DFT results

Task: estimate the RPBE result for grain-boundary Sc in fcc Ir, S11 (113)[1-10] symmetric tilt boundary (one solute atom per 0.86 nm²) (remark: the same calculation in r2SCAN missed its lab check).
Answer: ΔE_seg for the most stable segregation site, bulk Ir substitutional reference (negative = attractive) -0.29 eV